DFT results

GFN1-xTB (tight binding) run on NbW3Se8 (Pmm2), -3% biaxial strain in the (010) plane, other dimensions held finished: density of states within about 0.4 eV of the Fermi energy = 0.326 states/eV per atom, E_strained − E_unstrained = 19.77 meV atom⁻¹, direction-averaged in-plane stress σ_ip (positive for tension) = -5.928 GPa
rev-vdW-DF2 run on GaBNAs (P3m1) finished: density of states within about 0.4 eV of the Fermi energy = 0.262 states/eV per atom
GGA-PBE run on Mo2Ta2S5Se3 (Pm), biaxially strained by +1% in the (001) plane, cell otherwise fixed (remark: doubtful) finished: density of states within about 0.4 eV of the Fermi energy = 0.449 states/eV per atom
PBE+D3(BJ) run on NbSSe (P-6m2) (remark: doubtful) finished: density of states within about 0.4 eV of the Fermi energy = 0.694 states/eV per atom